Q: What does r2SCAN give for La<sub>3</sub>V<sub>2</sub>N<sub>6</sub> in I4/mmm, no. 139?
A: The mean linear expansion coefficient α at 100 K is 4.6 10⁻⁶/K, the mean linear expansion coefficient α at 200 K is 7.6 10⁻⁶/K, the mean linear expansion coefficient α at 300 K is 8.8 10⁻⁶/K, the mean linear expansion coefficient α at 400 K is 9.4 10⁻⁶/K, the mean linear expansion coefficient α at 500 K is 9.7 10⁻⁶/K and the mean linear expansion coefficient α at 700 K is 10.0 10⁻⁶/K.

Task: estimate the r2SCAN result for hexagonal delafossite YCuO<sub>2</sub>.
Answer: mean linear expansion coefficient α at 100 K -1.2 10⁻⁶/K, mean linear expansion coefficient α at 200 K 1.2 10⁻⁶/K, mean linear expansion coefficient α at 300 K 2.5 10⁻⁶/K, mean linear expansion coefficient α at 400 K 3.2 10⁻⁶/K, mean linear expansion coefficient α at 500 K 3.5 10⁻⁶/K and mean linear expansion coefficient α at 700 K 3.9 10⁻⁶/K

Task: estimate the r2SCAN+U result for CaMoO<sub>3</sub> in P2<sub>1</sub>/c, no. 14.
Answer: mean linear expansion coefficient α at 1000 K 9.4 10⁻⁶/K

Q: What does r2SCAN+rVV10 give for Sn<sub>3</sub>GeTe<sub>4</sub> in R3m, no. 160?
A: The mean linear expansion coefficient α at 100 K is 13.3 10⁻⁶/K, the mean linear expansion coefficient α at 200 K is 14.3 10⁻⁶/K, the mean linear expansion coefficient α at 300 K is 14.5 10⁻⁶/K, the mean linear expansion coefficient α at 400 K is 14.6 10⁻⁶/K, the mean linear expansion coefficient α at 500 K is 14.6 10⁻⁶/K and the mean linear expansion coefficient α at 700 K is 14.6 10⁻⁶/K.

Task: estimate the r2SCAN result for Zn2SiO4 in R-3.
Answer: mean linear expansion coefficient α at 1000 K 2.5 10⁻⁶/K and mean linear expansion coefficient α at 1300 K 2.7 10⁻⁶/K

Task: estimate the r2SCAN result for TiAs in P63/mmc.
Answer: mean linear expansion coefficient α at 1000 K 10.9 10⁻⁶/K and mean linear expansion coefficient α at 1300 K 11.1 10⁻⁶/K

Task: estimate the r2SCAN result for beryllium diphosphide in C2/c, no. 15.
Answer: mean linear expansion coefficient α at 1000 K 7.7 10⁻⁶/K and mean linear expansion coefficient α at 1300 K 7.9 10⁻⁶/K

Task: estimate the r2SCAN result for Sr6SnO8 in Fm-3m.
Answer: mean linear expansion coefficient α at 1000 K 11.7 10⁻⁶/K and mean linear expansion coefficient α at 1300 K 11.8 10⁻⁶/K

Task: estimate the r2SCAN result for L12 Ni<sub>3</sub>Ge.
Answer: mean linear expansion coefficient α at 1000 K 13.4 10⁻⁶/K and mean linear expansion coefficient α at 1300 K 13.5 10⁻⁶/K

Task: estimate the r2SCAN result for Ni<sub>2</sub>Zn<sub>3</sub>Si in Fd-3m, no. 227.
Answer: mean linear expansion coefficient α at 100 K 9.0 10⁻⁶/K, mean linear expansion coefficient α at 200 K 12.9 10⁻⁶/K, mean linear expansion coefficient α at 300 K 14.0 10⁻⁶/K, mean linear expansion coefficient α at 400 K 14.5 10⁻⁶/K, mean linear expansion coefficient α at 500 K 14.8 10⁻⁶/K and mean linear expansion coefficient α at 700 K 15.0 10⁻⁶/K

Q: What does r2SCAN+rVV10 give for HgCd<sub>3</sub>Te<sub>4</sub> in P-43m, no. 215?
A: The mean linear expansion coefficient α at 1000 K is 4.5 10⁻⁶/K and the mean linear expansion coefficient α at 1300 K is 4.5 10⁻⁶/K.

Q: What does r2SCAN give for cuprite (dicopper oxide)?
A: The mean linear expansion coefficient α at 1000 K is 1.3 10⁻⁶/K and the mean linear expansion coefficient α at 1300 K is 1.4 10⁻⁶/K.

Q: What does r2SCAN give for CaMgGeO<sub>4</sub> olivine?
A: The mean linear expansion coefficient α at 1000 K is 11.6 10⁻⁶/K and the mean linear expansion coefficient α at 1300 K is 11.7 10⁻⁶/K.

Q: What does r2SCAN give for Ta<sub>2</sub>GaC MAX phase?
A: The mean linear expansion coefficient α at 1000 K is 7.9 10⁻⁶/K and the mean linear expansion coefficient α at 1300 K is 8.1 10⁻⁶/K.

Q: What does r2SCAN give for orthorhombic dinickel silicide?
A: The mean linear expansion coefficient α at 1000 K is 12.1 10⁻⁶/K and the mean linear expansion coefficient α at 1300 K is 12.1 10⁻⁶/K.

Task: estimate the r2SCAN+rVV10 result for Cd<sub>5</sub>TeS<sub>4</sub> in I-4m2, no. 119.
Answer: mean linear expansion coefficient α at 1000 K 3.7 10⁻⁶/K and mean linear expansion coefficient α at 1300 K 3.7 10⁻⁶/K